r2SCAN+rVV10//rev-vdW-DF2 predicts that TaCl* dissociation to Ta* and Cl* on the Al-terminated Al3Ta(110) surface (remark: the same calculation in rev-vdW-DF2 missed its lab check) has an activation barrier from the adsorbed reactant of 1.19 eV. PBEsol + Boltzmann transport with a constant mean free path predicts that BaSn5 (space group P6/mmm) (r2SCAN structure) (remark: the same calculation in r2SCAN missed its lab check; so anisotropic that a polycrystal's value can lie far from the mean) has an apparent carrier density from the size of the mean Hall coefficient at 295 K of 8.20 ×10²² cm⁻³ and a Hall mobility at 295 K per nm of mean free path of 0.584 cm²/(V s). scalar-relativistic PBE0 gives the isolated neutral He–Fe diatomic system (lowest-lying state found, measured from the free-atom dissociation limit) (remark: not checked against measurements) an interaction energy (1.2 Å apart) of 4.171 eV, an interaction energy (1.3 Å apart) of 2.981 eV, an interaction energy (1.4 Å apart) of 2.143 eV, an interaction energy (1.5 Å apart) of 1.572 eV, an interaction energy (1.6 Å apart) of 1.217 eV and an interaction energy (1.8 Å apart) of 0.803 eV. DD-r2SCAN predicts that a manganese atom occupying a silicon lattice site in 4H-silicon carbide (Si(h) site, total magnetization 2 μ_B (q = +1) and 3 μ_B (q = 0)) (remark: such values missed their lab check) has a relaxation energy (charge +1, from the geometry of charge 0) of 0.35 eV, a Huang Rhys factor (charge +1, from the geometry of charge 0) of 5.1, an effective phonon energy (charge +1, along the +1/0 configuration coordinate) of 61 meV, a relaxation energy (charge 0, from the geometry of charge +1) of 0.40 eV, a Huang Rhys factor (charge 0, from the geometry of charge +1) of 5.5 and an effective phonon energy (charge 0, along the +1/0 configuration coordinate) of 64 meV. optB88-vdW//r2SCAN+rVV10 gives the reaction [C6H13S]* + RuO4 → [C6H13S]ORuO3* at a full inhibitor layer of hexanethiol (bound by HexSH → C6H13S* + ½ H2; 5.7 per nm²) on bare (0001) face of ruthenium (1.57 nm² periodic slab model) (remark: not checked against measurements) a reaction energy (from the separated reactants to the adsorbed products) of -1.37 eV. RPBE on rescaled PBEsol geometries gives the step along [010] on the (100) surface of Rh (space group Fm-3m) (unreconstructed, one layer high) (remark: the same calculation in r2SCAN+rVV10 missed its lab check) a ratio of step energies (this one's per length to that of the step along [011]) of 1.50 and a step formation energy per length (extrapolated to an isolated step from terraces 5.7 to 13.2 Å wide) of 90.3 meV/Å. ωB97X-D3(BJ) predicts that the gas-phase reaction Si(OCH3)3(CH2CH2CH3) + cyclo[CH2SiH2CH2SiH2] → Si(OCH3)2(CH2CH2CH3)(CH2SiH2CH2SiH2OCH3) (second reactant: a molecular model of a carbosilane ring of two Si; surface modeled: a low-k organosilicate) has a Hirshfeld charge on the less positive Si at the reaction site in the product of 0.39 e and a Hirshfeld charge on the more positive Si at the reaction site in the product of 0.46 e. r²SCAN predicts that a near-interface O vacancy with added NH, for a-Al2O3 on a-InGaZn4O7 (0.2 Å deep in a-Al2O3, measured from interface 1) (remark: one site in one model; a nearby site is lower; a lower state of another sort isn't counted; a lower structure may be missing; not checked against measurements) has a passivation reaction energy (negative if exothermic) exchanging atoms with N2 molecules and H2 molecules (Fermi level at mid-gap of amorphous InGaZn4O7) of 0.13 eV and a passivation reaction energy (negative if exothermic) from NH3, releasing H2 (Fermi level at mid-gap of amorphous InGaZn4O7) of 1.12 eV. ωB97M-V//r2SCAN+rVV10 gives the reaction O-H* + RuCp2 → O-Ru(C5H5)* + CpH (RuCp2 = bis(cyclopentadienyl)ruthenium) on amorphous Ta2O5 film surface with an areal OH density of 4.7/nm² (1.27 nm² periodic slab model) (remark: r2SCAN+rVV10 missed its lab check on barriers; one patch of a glass that a learned potential made; the slab has a lower form) an activation barrier (from the adsorbed state) of 1.61 eV and a transition-state energy (relative to the separated reactants) of 0.41 eV. PBEsol ΔSCF on r2SCAN+rVV10 geometries predicts that a surface N atom (bonded to H and Si, and to Si of the adsorbate; accepting an H bond from N, donating an H bond to N; 0.1 Å above the adsorbate-free surface's top heavy atom) beside the adsorbed product of the step N-H* + SiMe2(NMe2)2 → N-SiMe(NMe2)2* + CH4 on β-Si3N4(0001) termination carrying 6.0 NH2 + 6.0 NH per nm² (surface coverage 0.67 nm⁻²) (remark: its lab check passed, but had no case like this; the product may have lower forms) has a core-level N 1s binding energy (from the vacuum level of the adsorbate-free surface, calibrated to one measured line) of 401.32 eV and a core-level N 1s binding-energy shift (relative to the substrate's own line) of 0.76 eV. HSE06 on r2SCAN geometries predicts that an O atom (bonded to 3 Ga and 1 Zn at 1.90 to 2.03 Å) in amorphous gallium zinc oxide with an atomic Ga:Zn ratio of 5:1 (defect-free, melt-quenched sample 1) (remark: such values missed their lab check; a learned potential made the glass) has a quadrupole coupling C_Q of ¹⁷O of -1.69 MHz. RPBE//r2SCAN+rVV10 predicts that Br-substituted hydroxylated α-Al2O3(0001), initially 15.3 bridging OH per nm², with 5.1 per nm² of them replaced by Br (in-plane supercell area: 1.37 nm2) (remark: a rebuilt layer, which a real surface needn't reach) has a shift of the vacuum level from the unmodified surface (against the potential deep in the slab) of 3.67 eV. r²SCAN predicts that an O atom (bonded to 2 In and 1 Ga; 3.27 Å from the defect) at interstitial H (charge -1; as a hydroxyl; nearest metals Zn at 2.4 Å, Zn at 2.6 Å, Ga at 2.7 Å, In at 2.8 Å and In at 2.8 Å) in amorphous multicomponent oxide with In, Ga and Zn cations in a mole ratio of 4:2:3 (remark: such values missed their lab check; a learned potential made the glass; metals trap two of the electrons, and in HSE06 such forms are almost never as stable as charge +1) has a quadrupole coupling C_Q of ¹⁷O of 5.03 MHz and a field-gradient asymmetry η of 0.30. HSE06 gives a nitrogen vacancy in sinoite (disilicon dinitride oxide) (lowest formation energy configuration for each q) (remark: the same atoms are lower as another defect; the supercell may bias an open shell's anisotropy; not checked against measurements) a lowest principal value of the elastic dipole (positive if it expands the crystal) (charge 0) of -14.5 eV, a middle principal value of the elastic dipole (positive if it expands the crystal) (charge 0) of -0.3 eV and a highest principal value of the elastic dipole (positive if it expands the crystal) (charge 0) of 3.5 eV. rev-vdW-DF2//r2SCAN+rVV10 gives the etch step (*Si)SiCl3 + *Si-Cl → *Si-*Si + SiCl4(g) (SiCl4 leaving, with a neighbour's Cl; once the site has reacted with 2 Cl2) on Si(100)-(2×1) passivated with one Cl per dimer atom (two per dimer) (in-plane supercell area: 1.18 nm2) (remark: r2SCAN+rVV10 missed its lab check on barriers; includes the strain of a crowded layer) an activation barrier of 0.31 eV, a reverse barrier (from the adsorbed products) of 0.85 eV and an overall barrier (largest rise from any state to a later one, desorption included) of 0.31 eV. r2SCAN+rVV10 predicts that the etch step (*O)3SiF + PF3(g) → (*O)2SiF2 + *OPF2 (PF3 breaking the Si-O back bond) on α-cristobalite SiO2(101) with 4.9 single silanols per nm² (1.63 nm² cell) (remark: this method missed its lab check on barriers) has an activation barrier (from the adsorbed state) of 2.05 eV, a transition-state energy (relative to the separated reactants) of 1.74 eV, a reverse barrier of 1.34 eV and an overall barrier (largest rise from any state to a later one) of 2.05 eV. HSE06 on r2SCAN geometries predicts that an O atom (of a hydroxyl; neighbours Zn at 1.96 Å (which has 4 O), Zn at 1.97 Å (4 O); H at 0.967 Å; 0.97 Å from the defect) at interstitial H (charge -1; as a hydroxyl; nearest metals Zn at 2.4 Å, Zn at 2.4 Å, Zn at 2.6 Å, Zn at 2.8 Å and Zn at 2.9 Å) in amorphous indium zinc oxide with an atomic In:Zn ratio of 1:5 (remark: such values missed their lab check; a learned potential made the glass; it may ionize in a larger cell; metals trap two of the electrons, and in HSE06 such forms are almost never as stable as charge +1; includes a lasting rearrangement of the glass) has a quadrupole coupling C_Q of ¹⁷O of -7.04 MHz and a field-gradient asymmetry η of 0.33. optB88-vdW//rev-vdW-DF2 predicts that the cleavage of adsorbed CH2NH into adsorbed CHNH and one H adatom on the Si-terminated (021) face of TiSi2 in the C49 structure (lattice constants ordered a < c < b) (remark: the same calculation in rev-vdW-DF2 missed its lab check; the surface itself rearranges) has an activation barrier from the adsorbed reactant of 0.89 eV. LAK on r2SCAN geometries gives Sn-doped Ge (Fd-3m, 3.12 at.% substitutional Sn, 1.4×10²¹ cm⁻³) (non-SOC calculation, ordered array of neutral impurities, host at its undoped r2SCAN lattice constants, conduction band edge defined at L) (remark: not checked against measurements) a band velocity relative to the undoped band's (corrected for the array's band folding, conduction band, at the level that one electron per dopant would reach) of 1, a spectral weight kept by the unfolded band (conduction band, at the level that one electron per dopant would reach) of 97 %, a share of the band on Sn (conduction band, at the level that one electron per dopant would reach) of 2.9 % and a share of the band on the replaced atom before doping (conduction band, at the level that one electron per dopant would reach) of 3.1 %. harmonic transition-state theory on optB88-vdW//rev-vdW-DF2 gives MoO2Br2* dissociation to MoOBr2* + O* on H/Mo(110) with 10.7 H atoms/nm² (periodic surface cell of 1.12 square nanometres) (remark: the same calculation in rev-vdW-DF2 missed its lab check on clean surfaces' barriers; it may split as it lands; the layer rearranges into a higher form than its reference, and a lower one may exist; may be too fast, as any rise to the separated fragments isn't counted) a log10 of the forward rate constant in s⁻¹ (200 °C) of 8.1, a log10 of the forward rate constant in s⁻¹ (300 °C) of 8.9 and a log10 of the forward rate constant in s⁻¹ (400 °C) of 9.5. CCSD(T)//ωB97X-D3(BJ) predicts that the gas-phase dissociation SnH3(NHMe) → SnH3 + NHMe (remark: not checked against measurements) has a bond dissociation energy at 0 K of 2.86 eV. transition-state theory on ωB97M-V//PBE0-D3(BJ) gives the gas-phase reaction Al(vinyl)3 → AlH(vinyl)2 + C2H2 (remark: not checked against measurements) a log10 of the high-pressure rate constant in s⁻¹ (200 °C) of -8.4, a log10 of the high-pressure rate constant in s⁻¹ (300 °C) of -4.4 and a log10 of the high-pressure rate constant in s⁻¹ (400 °C) of -1.6. r2SCAN+rVV10 predicts that tetragonal HfO2 (P42/nmc) whose O sites are 3.12% vacant, uncompensated (Hf32O62 supercell in its lowest-energy orientation, clamped to the -2% biaxially strained (111) plane of the polar phase) (remark: the tetragonal cell is distorted, and is tetragonal only on average) has a mean Born effective charge of Hf of 5.02 e and a mean Born effective charge of O of -2.59 e. rev-vdW-DF2 on r2SCAN+rVV10 geometries gives a single Ag adatom on free-standing pristine monolayer h-BN under 2% biaxial tensile strain (remark: the same calculation in r2SCAN+rVV10 missed its lab check) a binding energy (at its deepest site, against the free atom, positive if bound) of 0.19 eV and an energy relative to the free atom (at the transition state for passing through) of 8.38 eV. rev-vdW-DF2 predicts that MoF6* → MoF5* + F* on Si-terminated tetragonal MoSi2(112) with 9.7 F/nm² preadsorbed (periodic surface cell of 1.24 square nanometres) (remark: this method missed its lab check on clean surfaces' barriers; the surface itself rearranges; the layer rearranges into a higher form than its reference, and a lower one may exist; an adsorbed state may be short-lived; it may split as it lands; the barrier may be too high, as the path starts above the reactants' lowest state; may include a further rebuilding of the surface) has a reverse activation barrier from the separately adsorbed products of 0.22 eV. a collision-limit estimate on r2SCAN-D4//PBE0-D3(BJ) gives the gas-phase reaction PCl2(NiPr2) → PCl2 + NiPr2 (remark: not checked against measurements) a log10 of an upper bound on the high-pressure rate constant in s⁻¹ (200 °C) of -9.4, a log10 of an upper bound on the high-pressure rate constant in s⁻¹ (300 °C) of -4.2 and a log10 of an upper bound on the high-pressure rate constant in s⁻¹ (400 °C) of -0.6. BEEF-vdW on rescaled rev-vdW-DF2 geometries predicts that one aluminum atom incorporated in MnP-type RhSi at the rhodium lattice site 0.8 Å below the (011) surface terminated by silicon (indexed with b < a < c) (remark: the same calculation in rev-vdW-DF2 missed its lab check on pure metals) has a substitution energy (Al taken from solid Al, Rh returned to solid Rh) of 1.19 eV and a segregation energy (from the like site 3.3 Å deep, negative if this site is favored) of -0.29 eV. PBE0-D3(BJ)//ωB97X-D3(BJ) predicts that the electron-attachment-induced cleavage of vapor-phase ZrCl3Br into neutral ZrCl2Br and the atomic chlorine anion (remark: not checked against measurements) has a thermochemical threshold energy at 0 K of 1.34 eV. r2SCAN+rVV10 predicts that 12.5% Ce-substituted monoclinic HfO2, P21/c, with dopant layers occupying successive neighbouring cation planes perpendicular to c of the polar phase (no applied stress or strain, modeled with a Hf28Ce4O64 cell) has a mean static permittivity (at fixed strain) of 19.2, a lowest principal static permittivity (at fixed strain) of 16.1, a middle principal static permittivity (at fixed strain) of 19.9 and a highest principal static permittivity (at fixed strain) of 21.5. r2SCAN on r2SCAN+rVV10 geometries gives one N2 molecule in ZrO2 in non-crystalline form (at the bottleneck of one simulation cell, centered 1.51 Å from the nearest atom of the unperturbed glass, shortest guest–host contact N···O 2.03 Å) (remark: not checked against measurements; a learned potential made the glass; for the intact gas, which may also react with the glass; one of the path's saddles is unconfirmed, so the barrier may be too low; a lower path may be missing) a barrier to permeation (highest point of the easiest path through the glass, relative to the free gas) of 5.38 eV and a barrier to diffusion (highest point of the easiest path through the glass, relative to the lowest site) of 3.41 eV. ωB97M-V//ωB97X-D3(BJ) predicts that gaseous Ru(chd) (name: (1,3-cyclohexadiene)ruthenium) has a Ru 5s share of the extra electron's orbital in the relaxed anion of 67 %, a Ru 4d share of the extra electron's orbital in the relaxed anion of 6 %, a share of the extra electron's orbital in the relaxed anion that lies outside the free atoms' occupied shells of 20 % and a root-mean-square radius of the extra electron's orbital in the relaxed anion of 2.9 Å. TASK on r2SCAN geometries gives Te-doped 3C-SiC (F-43m) with 3.7% of the C sites substituted (1.8×10²¹ cm⁻³) (neutral dopants in a periodic supercell, undoped r2SCAN lattice parameters, without SOC) (remark: the same calculation in HSE06 missed its lab check; its carriers just fill a band of the ordered array, and might be free in a random alloy) a calculated change in the band gap on doping (between the host-like band edges) of -0.649 eV.